Simulation summary

ZnCd5Te6 (No. 157) was studied in bond-order (force field), where its mixing energy relative to ZnTe and CdTe in the P63mc structure equals 6.554 meV/atom.